zinc-blende Si$_{0.5}$Ge$_{0.5}$, -1.2% axial strain in the [001] direction / GFN1-xTB (tight binding) / energy relative to the unstrained cell: 0.810 meV/atom / uniaxial stress, positive in tension: -0.907 GPa
Cu$_{4}$Sc$_{3}$ [I4/mmm], ε$_{biax}$ = -1.6% in the (001) plane / SevenNet-0 (machine-learned potential) / energy relative to the unstrained cell: 2.005 meV/atom / mean in-plane stress, positive in tension: -1.272 GPa
SnHf$_{2}$S$_{4}$Se$_{2}$ [P3m1], ε$_{biax}$ = +1.5% in the (0001) plane / SevenNet-l3i5+D3(BJ) (machine-learned potential) / energy relative to the unstrained cell: 4.534 meV/atom / mean in-plane stress, positive in tension: 2.062 GPa
FeLaSi [P4/nmm], ε$_{biax}$ = -1.5% in the (100) plane / SevenNet-0 (machine-learned potential) / energy relative to the unstrained cell: 3.590 meV/atom / mean in-plane stress, positive in tension: -1.940 GPa
Sn [Cmcm], (001) plane strained biaxially by +3%, remaining dimensions unchanged / GFN1-xTB (tight binding) / energy relative to the unstrained cell: 23.02 meV/atom / mean in-plane stress, positive in tension: 3.100 GPa
chalcopyrite CdGeAs2 [I-42d], -0.75% biaxial strain in the (110) plane / r2SCAN / energy relative to the unstrained cell: 1.080 meV/atom / mean in-plane stress, positive in tension: -0.875 GPa
Pb$_{3}$Si$_{3}$N$_{8}$ [P$\bar{6}$], ε$_{biax}$ = +0.8% in the (0001) plane / MS1 / energy relative to the unstrained cell: 0.878 meV/atom / mean in-plane stress, positive in tension: 1.833 GPa
ordered HgS$_{0.2}$Se$_{0.2}$Te$_{0.6}$ [R3m], ε$_{biax}$ = -0.8% in the (0001) plane / r2SCAN / energy relative to the unstrained cell: 1.001 meV/atom / mean in-plane stress, positive in tension: -0.597 GPa